DFT results

* MnCu3N (space group P4/mmm): SevenNet-l3i5 (machine-learned potential) (remark: not the ground state; without LO-TO splitting) highest phonon wavenumber at q = 0 (without LO–TO splitting) 726 cm^-1
* NbTa3 (space group P2/m), on the lattice of NbMo3: DFT (PBEsol) average nearest-neighbor distance 2.726 Å, ⟨d⟩ from the Ta site to its 8 NNs 2.740 Å